- SrNa2O2 (P-3m1), Ba substituting for Sr, 1-in-6 replacement: DFT (r2SCAN) lattice constant a 3.781 Å, lattice parameter c 6.193 Å, mean distance between the dopant and its 6 nearest neighbours 2.697 Å, per-atom volume change ΔV/V0 1.975 %
- InAl2NP2 (I-4m2), (100) surface, 3.7 Å film: r2SCAN+SOC electron affinity χ 3.60 eV